Simulation summary

| formula | space group | functional | result |
|---|---|---|---|
| orthorhombic Ir2RhMo | Ama2 | r2SCAN | R at λ = 450 nm 66 %; R at λ = 550 nm 64 %; R at λ = 633 nm 63 %; R at λ = 650 nm 63 % |
| monoclinic PdNiRbF6 | C2 | r2SCAN+U shifted to the HSE06 gap | direct absorption edge (α = 1 μm⁻¹) 2.85 eV; theoretical absorption threshold measured from the band-gap energy 0.03 eV; direct absorption edge (α = 10 μm⁻¹) 4.50 eV; α_dir(589 nm) 0.00 per μm; photovoltaic efficiency limit of a 0.5 μm film from direct optical transitions 2.5 % |
| C3H6N2O2S | P21/c | r2SCAN+rVV10 | m*_DOS (electrons) 2.6 m0; effective DOS N_c (T = 300 K) 1.1e+20 per cm³; ΔE to next CB 0.02 eV; hole effective mass 7.2 m0; density of states effective mass of holes 8.2 m0; effective density of states in the valence band at 300 K 5.9e+20 per cm³ |
| orthorhombic MgSrGe2 | Pnma | r2SCAN | λ at the reflectance dip 580 nm; R_min at the reflectivity dip 40 % |
| CsRbHfO3 | Cmcm | HSE06 | theoretical E_g^dir 4.85 eV; bandgap calculated with spin–orbit coupling (SOC) 4.82 eV; theoretical SOC-corrected minimum direct gap 4.83 eV |
| cubic Mn4WSc | F-43m | r2SCAN | Mn-projected spin moment magnitude from a calculation with spin-orbit coupling 3.05 μ_B |
| rhombohedral Sc8CO4N3 | R-3m | r2SCAN | average volume per atom 11.3 Å³ per atom |
| Al2PbSi2O8 feldspar | - | r2SCAN | Pugh ratio (K/G) 2.64; longitudinal sound velocity 5.23 km s⁻¹; transverse speed of sound 2.62 km s⁻¹; mean sound velocity v_m 2.94 km s⁻¹; Debye characteristic temperature 365 K; theoretical minimum κ_L 1.0 W m⁻¹ K⁻¹ |
| Zr2Ni2Rh4B | I4/mmm | r2SCAN | B 2p PDOS per atom integrated over occupied states 2.5; occupied B 2p band centre relative to E_F -4.84 eV |
| Au2SbAs | R-3m | r2SCAN | perceptual lightness L* 90; colour parameter a* 4; colour coordinate b* 1; chroma C* 4 |
| monoclinic AgClF | C2/c | r2SCAN | m*_DOS (electrons) 1.3 m0; effective DOS N_c (T = 300 K) 3.8e+19 per cm³; energy of the next same-spin conduction band above the lowest conduction band 0.00 eV; hole effective mass 0.63 m0; density of states effective mass of holes 1.6 m0; effective density of states in the valence band at 300 K 5.2e+19 per cm³ |
| monoclinic AlCoLa | C2/m | r2SCAN | elastic constant C46 4.5 GPa |
| monoclinic FeLa2CaO6 | C2/m | HSE06 | max abs(m) in Fe atomic spheres 3.30 μ_B; max abs(m) in O atomic spheres 0.12 μ_B |
| triclinic C25H30Cl2FeN6O8 | P1 | r2SCAN+rVV10 shifted to the HSE06 gap | index of refraction at 12° to the a-axis for a wavelength of 589 nm 1.69; refractive index at 589 nm in a direction 5° from the b axis 1.78; principal refractive index at 589 nm (axis nearly normal to the ab plane) 1.81 |
| ScPdPt | Cmcm | r2SCAN | perceptual lightness L* 77; colour parameter a* -2; colour coordinate b* -1; chroma C* 3 |
| monoclinic Ca3Cu3As4O16 | C2 | r2SCAN+U | O 2p PDOS per atom integrated over occupied states 5.1; band center ε_2p − E_VBM of occupied O states -2.46 eV |
| Sr3Pd3Cu | C2/m | r2SCAN | unscreened plasma frequency 2.86 eV; Fermi velocity v_F (rms) 5.16 ×10⁵ m/s; λ × ρ_0 33.4 ×10⁻¹⁶ Ω m²; smallest intraband plasma frequency 2.27 eV; maximum plasma frequency 3.49 eV; product of bulk resistivity and mean free path (ρ_0λ) along the optimal axis 26.1 ×10⁻¹⁶ Ω m² |
| tetragonal Al4Mn5V | P4/mmm | r2SCAN | ρλ along the worst axis 26.3 ×10⁻¹⁶ Ω m²; degree of transport spin polarisation 65 % |
| rhombohedral Mo6ZrS8 | R-3 | r2SCAN+SOC | spin-splitting energy ΔE (VB) 0.00 meV; linear spin-splitting coefficient for holes 0.00 eV Å; conduction-band spin splitting 0.00 meV; spin-splitting parameter α of the conduction band 0.00 eV Å |
| triclinic RhFeKSe3 | P-1 | r2SCAN | K 3p PDOS per atom integrated over occupied states 6.0; band center ε_3p − E_VBM of occupied K states -14.74 eV; Fe 3d PDOS per atom integrated over occupied states 6.5; band center ε_3d − E_VBM of occupied Fe states -3.45 eV; Rh 4d PDOS per atom integrated over occupied states 8.0; band center ε_4d − E_VBM of occupied Rh states -2.80 eV |
| monoclinic NbAmMgCaO6 | Pc | r2SCAN | μ_Am 5.38 μ_B |
| VFeSb | F-43m | r2SCAN | average Bader charge of V 1.00 e; average Bader charge of Fe -0.51 e; average Bader charge of Sb -0.48 e |
| LaNi3Al9 | R32 | r2SCAN | nearest-neighbour Ni–Al distance 2.31 angstrom; nearest-neighbour La–Al distance 3.04 angstrom |
| orthorhombic AlCo2ScC | Cmcm | r2SCAN | average volume per atom 12.5 Å³ per atom |